crystal, symmetry, system, functional, remark, result
bixbyite In2O3, Ia-3, "Mg replacing In adjacent to an In vacancy defect, on In bonded to 6 O at 2.18 Å on average and In bonded to 6 O at 2.19 Å on average, magnetization 0 μB per cell at charge -2 and 1 μB per cell at charge -3, not the lowest-energy form at charge -2", HSE06 hybrid DFT, "one charge is never the lowest (negative U); a lower electronic state was found; the pair isn't bound at some charges; one vibration describes it poorly; the host also self-traps holes; from an extrapolated curve; such barriers missed their lab check, and real ones can be far lower", "Marcus-theory energy barrier to hole capture, initial charge -3 0.08 eV"
HfZrO4, Pc, "Ag on Hf's site, net spin 1 μB at charge -2 and 0 μB at charge -3", r2SCAN meta-GGA, "the host also self-traps holes; such barriers missed their lab check, and real ones can be far lower", "Marcus-theory energy barrier to hole capture, initial charge -3 0.46 eV"
rutile O2Ti, -, "Ga replacing Ti, μ_tot(q = 0) = 1 μB, μ_tot(q = -1) = 0 μB", HSE06 hybrid DFT, "depends on the cell's size; from an extrapolated curve; such barriers missed their lab check, and real ones can be far lower", "Marcus electron-capture barrier, q = 0 0.60 eV"
hexagonal GaN, -, "Be replacing Ga adjacent to a Ga vacancy defect, net magnetization 3 μB (q = -1), 2 μB (q = -2), metastable geometry for q = -2", HSE06 hybrid DFT, "the spin is unsure; other motions may carry the capture; the carrier moves to other atoms on the way, and a lower barrier may exist; such barriers missed their lab check, and real ones can be far lower", "Marcus electron-capture barrier, q = -1 0.47 eV"